Simulation summary

compound; space group; expt.; functional; atomisation energy per atom [eV atom⁻¹]
demicheleite-(Br) (BiSBr); -; -; r2SCAN+rVV10; 3.02
Re2P; Pnma; -; r2SCAN; 6.46
Hf₂InC MAX phase; -; -; r2SCAN+rVV10; 6.77
O1 Tl2; R3̄m, No. 166; cohesive energy = 2.69 eV per atom (heats of formation); r2SCAN; 2.99
B2 YAu; Pm-3m; -; r2SCAN+rVV10; 4.98
Br5 Pb2 Rb1; I4/mcm, No. 140; -; r2SCAN; 2.95
Te2 W1; Pmn2₁, No. 31; -; r2SCAN+rVV10; 4.58
O2 Ru1; P4₂/mnm, No. 136; cohesive energy = 5.02 eV per atom (heats of formation); r2SCAN; 5.19